Calculated properties

## Pb3O4 in Pbam, Co substituting for Pb (site 1 of 2), 1 in 12
r2SCAN results
a: 6.918 Å
b lattice parameter: 9.781 Å
lattice parameter c: 3.366 Å
⟨d⟩ from the doped site to its 6 NNs: 1.933 Å
volume change per atom: -4.572 %

## Zn3S2Se in I-4m2, In incorporated on the Zn sublattice (next to 4 S), on 1 of 15 sublattice sites
MS-B86bl results
net μ_spin per cell: 0.926 Bohr magnetons
maximum spin magnetic moment on a single atom: 0.272 Bohr magnetons

## famatinite-type In3GaAs4 in I-42m, neutral Ga vacancy, 32-atom cell, from the pure elements
r2SCAN results
E_form: 3.72 eV

## ditungsten trinitride in Cm
r2SCAN results
remark: doubtful: the average over energy may be far from the value at the Fermi level itself, and can even change the other way
electronic density of states near the Fermi level (within about 0.4 eV): 0.086 states/eV per atom

## Mo3VNb in Cmcm, (001) facet, 8.8 Å thick film
HSE06 results
remark: doubtful: it includes the strain energy of another functional's geometry
surface energy γ: 2.94 J/m2

## NaMoCl6 in R-3, neutral Na vacancy, 32-atom cell
r2SCAN results
electronic density of states near the Fermi level (within about 0.4 eV): 0.327 states/eV per atom
electron spin polarization in an energy window around E_F: 95.17 %
net μ_spin per cell: 3 Bohr magnetons
maximum spin magnetic moment on a single atom: 0.794 Bohr magnetons

## NiPdFe in I4mm, (100) facet, 5.2 Å thick film
r2SCAN results
remark: doubtful: it includes the strain energy of another functional's geometry
surface energy γ: 2.01 J/m2

## Mg3Zn4Cd2Se9 in Cm
PBEsol results
hole eff. mass (directional harmonic avg.): 0.268 m_0
mixing energy relative to MgCd2Se3 and MgZn2Se3 in the P3m1 structure: -0.507 meV/atom

## PbSr4S5 in I4/mmm, O incorporated on the S sublattice (next to 6 Sr), on 1 of 25 sublattice sites
r2SCANh results
computed largest gap near E_F: 2.137 eV
computed HOMO-LUMO gap: 2.137 eV

## MgCu5, (110) film, about 10 Å thick ({311} on the underlying cubic axes), with Au for the outermost Cu
HSE06 results
electronic density of states near the Fermi level (within about 0.2 eV): 0.225 states/eV per atom

## Zn4SSe3 in Cm, neutral S vacancy, 32-atom simulation cell, with respect to the elemental phases
HSE06 results
E_form: 3.95 eV

## PdRuYLa in F-43m
MS0 results
electronic density of states near the Fermi level (within about 0.4 eV): 0.524 states/eV per atom